First-principles data

Within r2SCAN+D3(BJ)-ATM, Sr2GeO4 (strontium orthogermanate) (Ama2, #40) is found to have a low-frequency dielectric constant of 12.2.
Within PBEsol, CdBe4Te5 (I-4m2) is found to have a low-frequency dielectric constant of 9.5.